1. ZnTl2SnAs4 (I-42m), on the lattice of ZnIn2SnAs4: r2SCAN calculated E_gap 0.00 eV
2. HfPt7 (Fm-3m, cubic): MACE-MPA-0 (machine-learned potential) (remark: without LO-TO splitting) ω_max(Γ) 179 cm⁻¹
3. Ga4AlP2BiSb2 (Cm, monoclinic): PBEsol maximum zone-centre vibrational frequency of the computational cell 403.1 cm⁻¹, enthalpy of mixing ΔH_mix from the Cm end members Ga4AlP2Sb3 and Ga4AlP2Bi3 3.658 meV/atom
4. TiSiC2 (P-4m2, tetragonal), 15 GPa: PBEsol calculated E_gap 0.33 eV
5. Au2TiAl (Fm-3m): r2SCAN lowest zone-center optical phonon frequency (negative if imaginary) 80.25 cm⁻¹
6. zincblende Sn0.5Ge0.5: HISS average volume per atom 28.1 Å3/atom
7. SrPdBi2O6 (R3, rhombohedral): AM05 (remark: doubtful: it includes the strain energy of another functional's geometry) ΔHf -1.21 eV per atom
8. Sn6Si3Ge (R3m), +0.5% uniaxial strain along [11-20]: r2SCAN E_strain 0.128 meV/atom, σ_uniaxial (tensile > 0) 0.345 GPa